DFT results

GW (G0W0@LDA) gives BaHI (space group No. 129) (strained +2.25% in shear between [100] and [001]) a calculated minimum vertical band gap of 3.789 eV.